Calculated properties

We ran LC-ωPBE-D3(BJ)/SMD//B3LYP-D4 on Si-Si scission by HF2⁻(aq) (Si model cluster: SiH2(SiH3)-SiH3) (3 added explicit waters, c(etchant) = 1 mol/L, along the associative path) (remark: this method missed its lab check; the change with temperature is unreliable; rough, as its top isn't a saddle) and found that its log10 of the per-bond transition state theory rate in s⁻¹ at 80 °C in 1 M etchant is -7.4.
When an adlayer of RuCp on Ru(0001) (periodic surface cell of 1.59 square nanometres) is calculated with RPBE//rev-vdW-DF2 (remark: not checked against measurements), the average formation energy per adsorbate at a coverage of 0.6 nm⁻², relative to bulk Ru and gas-phase CH4 and H2 is 6.16 eV, the average formation energy per adsorbate at a coverage of 1.3 nm⁻², relative to bulk Ru and gas-phase CH4 and H2 is 6.22 eV, the average formation energy per adsorbate at a coverage of 1.9 nm⁻², relative to bulk Ru and gas-phase CH4 and H2 is 6.46 eV, the average formation energy per adsorbate at a coverage of 2.5 nm⁻², relative to bulk Ru and gas-phase CH4 and H2 is 6.44 eV, the average formation energy per adsorbate at a coverage of 3.1 nm⁻², relative to bulk Ru and gas-phase CH4 and H2 is 6.71 eV and the average formation energy per adsorbate at a coverage of 3.8 nm⁻², relative to bulk Ru and gas-phase CH4 and H2 is 6.88 eV.
We ran r2SCAN-D4//ωB97X-D3(BJ) on the gas-phase ion-pair formation e⁻ + HfCl2(OiPr) → HfCl2⁻ + OiPr⁺ (rearranged) + e⁻ (remark: not checked against measurements) and found that its minimum energy thermochemically required for the reaction at 0 K is 9.86 eV.
When the gas-phase dissociation GeF4(NCMe) → GeF4 + MeCN (NCMe: acetonitrile) is calculated with PBE0-D3(BJ)//ωB97X-D3(BJ) (remark: not checked against measurements), the BDE(0 K) is 0.32 eV.